Computed values

[r2SCAN+SOC] Hf2WGa3 (R-3m): E_f = -0.37 eV/atom
[MACE-MPA-0 (machine-learned potential)] Lu4Zr3TiO14 (R-3m): GH = 90.72 GPa, polycrystalline Young's modulus (Hill) = 231.9 GPa, highest zone-center phonon frequency of the computed cell = 777.2 cm⁻¹, Poisson's ratio (Voigt–Reuss–Hill average) = 0.278, aggregate compressional wave velocity VP = 6.300 km/s, polycrystalline transverse sound velocity = 3.491 km/s
[PBEsol] Pb2SeTe(100) surface (I41/amd), film thickness 15.7 Å (remark: doubtful): surface formation energy = 0.18 J/m²
[r²SCAN] Ni3Si4(010) surface (C2/m), film thickness 3.6 Å: mean density of states in a window of roughly ±0.2 eV centred on EF = 0.388 states/eV per atom
[r²SCAN] Tl2MnSiSe4 (I-42m), (100) surface, 11.9 Å film (remark: not the ground state): E_vac − E_VBM = 5.57 eV
[HSE06+D3(BJ)] Ta2CSb2 (R-3m), sheet, 3 layers (remark: doubtful): electron work function = 4.44 eV
[HSE06] CuGa2PSe2 (I-4m2): K0 = 72 GPa
[HISS+SOC] CdHg2S3(100) surface (Cmc21), film thickness 18.6 Å: E_vac − E_VBM = 5.97 eV
[r2SCAN+D3(BJ)] GaAl4P2As3 (R3m), Si_{Ga}, 1-in-4 replacement: theoretical widest gap in the density of states around EF = 1.496 eV, theoretical occupied-unoccupied gap = 0.000 eV
[optPBE-vdW] In2CoNiSb2, (11-20) film, about 9 Å thick ({110} on the underlying cubic axes), with Ag for the outermost Co: mean density of states in a window of roughly ±0.2 eV centred on EF = 0.358 states/eV per atom
[PBEsol] NpRh2Ge2 (I4/mmm), Si_{Ge}, 25% Si doping: mean density of states in a window of roughly ±0.4 eV centred on EF = 1.650 states/eV per atom, spin polarisation near the Fermi level = 69.46 %, total spin moment per cell = 8.165 μ_B, largest single-site spin moment (m_max) = 3.570 μ_B
[SOGGA] CoPt2Ni2 (R3m), neutral Pt vacancy (next to 3 Ni and 9 Pt), 35-atom cell: mean density of states in a window of roughly ±0.4 eV centred on EF = 1.385 states/eV per atom, spin polarisation near the Fermi level = -55.78 %, total spin moment per cell = 26.21 μ_B, largest single-site spin moment (m_max) = 1.909 μ_B
[r²SCAN] K2CaSnO4 (P2/m), neutral Ca-on-Sn antisite, 32-atom cell: average outward breathing displacement of the defect's nearest neighbours = 0.223 Å, largest atomic shift in the host crystal = 0.277 Å
[N12] zircon-type ZrSiO4, Bi_{Si}, 1-in-8 replacement: total spin moment per cell = 1 μ_B, largest single-site spin moment (m_max) = 0.170 μ_B
[rev-vdW-DF2] GaSn2Sb (I-42d), In_{Ga}, 1-in-8 replacement (remark: doubtful: it includes the strain energy of another functional's geometry): substitutional energy = 0.26 eV
[PBEsol+DMFT] Fe2Co3 (I4/mmm): largest long-lived d-shell local moment in the paramagnetic state = 2.240 μ_B, max. d-shell μ_inst = 2.578 μ_B